1. MgCo in Fd-3m: r2SCAN meta-GGA largest atom-resolved magnetic moment 1.99 Bohr magnetons, magnetisation μ$_{0M}$ 0.61 T, magnitude of the spin polarisation P at the Fermi energy 51 %, energy change from FM to the most stable non-FM ordering 74 meV per magnetic atom
2. Al$_{4}$Mn$_{3}$Si$_{2}$C$_{2}$ in C2/c: r2SCAN meta-GGA largest atom-resolved magnetic moment 3.06 Bohr magnetons, magnetisation μ$_{0M}$ 0.00 T, magnitude of the spin polarisation P at the Fermi energy 0.00 %, energy change from FM to the most stable non-FM ordering -104.3 meV per magnetic atom
3. Mn$_{8}$RbAs$_{4}$Te$_{2}$ in I4/mmm: r2SCAN meta-GGA largest atom-resolved magnetic moment 4.00 Bohr magnetons, magnetisation μ$_{0M}$ 0.00 T, magnitude of the spin polarisation P at the Fermi energy 0.00 %, energy change from FM to the most stable non-FM ordering -337 meV per magnetic atom
4. Tb2CoGeO6 in #14: r2SCAN+rVV10 (remark: 4f moments left out) largest atom-resolved magnetic moment 2.54 Bohr magnetons, magnetisation μ$_{0M}$ 0.00 T, energy change from FM to the most stable non-FM ordering -5 meV per magnetic atom
5. NaMn$_{2}$Te$_{3}$ (sodium manganese telluride) in P6$_{3}$/mmc: r2SCAN meta-GGA (remark: the magnetic order is undecided) largest atom-resolved magnetic moment 4.34 Bohr magnetons, magnetisation μ$_{0M}$ 0.66 T, magnitude of the spin polarisation P at the Fermi energy 100 %, energy change from FM to the most stable non-FM ordering 3 meV per magnetic atom
6. Pb$_{4}$AsSe$_{3}$ in Pm$\bar{3}$m: r2SCAN+rVV10 largest atom-resolved magnetic moment 0.23 Bohr magnetons, magnetisation μ$_{0M}$ 0.02 T, magnitude of the spin polarisation P at the Fermi energy 6 %
7. VCrAlGe (vanadium chromium aluminum germanide) in F$\bar{4}$3m: r2SCAN meta-GGA largest atom-resolved magnetic moment 3.16 Bohr magnetons, magnetisation μ$_{0M}$ 0.04 T, magnitude of the spin polarisation P at the Fermi energy 16 %, energy change from FM to the most stable non-FM ordering -164 meV per magnetic atom
8. CuMgF4 in Cmmm: r2SCAN+U largest atom-resolved magnetic moment 0.83 Bohr magnetons, magnetisation μ$_{0M}$ 0.00 T, energy change from FM to the most stable non-FM ordering -2 meV per magnetic atom